compound & system & method & remark & result \\
\hline
the reaction CH3CCH2* → CH3CCH* + H* on Si/Ti-terminated C54-TiSi2(131) (axes a < b < c) & - & r2SCAN+rVV10//rev-vdW-DF2 & the same calculation in rev-vdW-DF2 missed its lab check & E$_{TS}$ − E$_{IS}$, with the adsorbed reactant as initial state 0.45 eV \\
amorphous ternary oxide containing indium and zinc in a mole ratio of 5 to 1 & O atom (neighbours In at 2.10 Å (which has 5 O), In at 2.14 Å (5 O), In at 2.19 Å (5 O); 3.18 Å from the defect) at an O vacancy (charge +2; the missing O was bonded to 3 In; nearest metals In at 2.3 Å, In at 2.5 Å, In at 3.2 Å, In at 3.6 Å and In at 3.7 Å) & LAK with a full core hole on r2SCAN geometries & such values missed their lab check; a learned potential made the glass; includes a lasting rearrangement of the glass & defect-induced shift of the same atom's O K-edge onset -0.78 eV; ΔE$_{centroid}$ (O K-edge XAS, relative to the same atom without the defect) 0.33 eV \\